Computed values

polar orthorhombic Hf0.5Zr0.5O2 (space group 29) with cation-site Sr at 6.25% and compensating O vacancies on 3.12% of the O sublattice, (111) film at +2% biaxial strain, one quasi-random Hf15Zr15Sr2O62 cell | r²SCAN+rVV10 | average Bader charge per Hf atom: 2.73 e
polar orthorhombic Hf0.5Zr0.5O2 (space group 29) with cation-site Y at 12.5% and compensating O vacancies on 3.12% of the O sublattice, (111) film at +2% biaxial strain, one quasi-random Hf14Zr14Y4O62 cell | r²SCAN+rVV10 (remark: the polar phase is strongly distorted) | average Bader charge per Hf atom: 2.73 e
P42/nmc tetragonal HfO2, Sc on 6.25% of cation sites, compensating O vacancies on 1.56% of O sites, clamped to the polar phase's (001) plane at -2% biaxial strain, in its own lowest orientation, one quasi-random Hf30Sc2O63 cell | r²SCAN+rVV10 | average Bader charge per Hf atom: 2.73 e
O-deficient orthorhombic Pca2_1 Hf0.5Zr0.5O2 with uncompensated vacancies on 3.12% of the O sites, clamped to the polar phase's (111) plane at +2% biaxial strain, in its own lowest orientation, one quasi-random Hf16Zr16O62 cell | r²SCAN+rVV10 | average Bader charge per Hf atom: 2.72 e | average Bader charge per Zr atom: 2.55 e | average Bader charge per O atom: -1.36 e